Calculated properties

We ran PBEsol+D3(BJ) on a nanosheet of BiSbS3 (in-plane εxx = εyy = +1.5%) (remark: doubtful) and found that its ionization potential is 6.0 eV.
When NiCoAl2 [P4/mmm, tetragonal] (in the RuCoAl2 lattice) is calculated with DFT-PBE, the magnetic moment is 0.2 μB/atom.
We ran DFT-PBEsol on GeTi3O8 [P2/m] and found that its electron effective mass is 0.77 m_e.
When W3Mo2N5 [P-6m2, hexagonal] (uniaxial strain ε = +1.6% along [11-20]) is calculated with DFT-PBEsol, the volume is 10 Å³/atom.